Crystal  Case  Method  Bader charge on the reacting Cu atom in the transition state [e]  Bader charge on the reacting C atom in the transition state [e]  Bader charge on the reacting H atom in the transition state [e]
bare Cu(111)  reaction SiMe3(NMe2) → C5H14NSi* + H* (by C-H scission; SiMe3(NMe2) = (dimethylamino)trimethylsilane), 0.88 nm² cell  r2SCAN+rVV10  0.07  0.58  -0.28